Calculations on Ni2In-type calcium difluoride (P6_3/mmc, No. 194) with AM05 (remark: doubtful: it includes the strain energy of another functional's geometry) yield an energy relative to the fluorite structure of 206.2 meV/atom.